Computed values

DFT-r2SCAN run on Bi1 K1 O6 Os1 Sc1 (space group R3, #146), (112̄3) surface (remark: may be polar) finished: γ_surf = 1.0 J/m2
r2SCAN+U run on Mg2VO3 (space group P-3m1), (10-13) surface (remark: may be polar) finished: γ_surf = 1.6 J/m2
DFT-r2SCAN run on Be4 N4 Zr1 (space group I4/m, #87), (130) surface finished: γ_surf = 1.2 J/m2
DFT-r2SCAN run on Ba3BiO6 (space group P21/c), (001) surface finished: γ_surf = 0.3 J/m2
DFT-r2SCAN run on C9 Sc2 Ta7 Zr2 (space group P1̄, #2), (122̄) surface finished: γ_surf = 2.0 J/m2
r2SCAN+U run on LiMnF3 (space group R3c), (11-23) surface (remark: perhaps lowered by a distortion) finished: γ_surf = 0.7 J/m2
r2SCAN+rVV10 run on S7 Sb4 Te1 Tl4 (space group P1, #1), (11̄0) surface finished: γ_surf = 0.3 J/m2
DFT-r2SCAN run on BaMn2P2 (space group I4/mmm), (001) surface, another cut (remark: may be polar) finished: γ_surf = 1.3 J/m2
DFT-r2SCAN run on C5 Ta1 W4 (space group Amm2, #38), (010) surface finished: γ_surf = 3.7 J/m2
DFT-r2SCAN run on Be15Al4O21 (space group P31m), (11-20) surface (remark: may be polar) finished: γ_surf = 1.8 J/m2
DFT-r2SCAN run on TiTaCo6 (space group Fm-3m), (111) surface finished: γ_surf = 2.5 J/m2
DFT-r2SCAN run on O2 Sr1 (space group Pa3̄, #205), (210) surface finished: γ_surf = 0.6 J/m2
DFT-r2SCAN run on LiAlSe2 (space group I-42d), (101) surface finished: γ_surf = 0.6 J/m2
DFT-r2SCAN run on CoNiB (space group Ima2), (121) surface finished: γ_surf = 2.5 J/m2
DFT-r2SCAN run on Cl3 O3 P1 Sn1 (space group C2/m, #12), (201̄) surface finished: γ_surf = 0.1 J/m2
r2SCAN+rVV10 run on Cd1 Ni2 Pb1 (space group Fm3̄m, #225), (331) surface, spin polarization neglected finished: γ_surf = 1.1 J/m2
r2SCAN+rVV10 run on As2 Te3 (space group R3c, #161), (011̄5) surface finished: γ_surf = 0.3 J/m2
DFT-r2SCAN run on Rb3K(BF4)4 (space group Pm), (10-1) surface finished: γ_surf = 0.2 J/m2
DFT-r2SCAN run on luzonite Ga3AlAs4 (space group P-43m), (110) surface finished: γ_surf = 0.8 J/m2
DFT-r2SCAN run on B6 Be2 Nb3 Ti1 (space group P6/mmm, #191), (0001) surface finished: γ_surf = 3.7 J/m2
DFT-r2SCAN run on γ′-Fe₄N (space group Pm3̄m, #221), (110) surface finished: γ_surf = 2.1 J/m2
DFT-r2SCAN run on Ba4Bi2O9 (space group P21/c), (101) surface (remark: may be polar) finished: γ_surf = 0.7 J/m2
DFT-r2SCAN run on rhombohedral BiAlO3 (space group R3c), (01-12) surface finished: γ_surf = 0.9 J/m2
DFT-r2SCAN run on Ca2 Co3 Ga3 Ge1 Ru1 (space group Pmm2, #25), (103) surface finished: γ_surf = 1.2 J/m2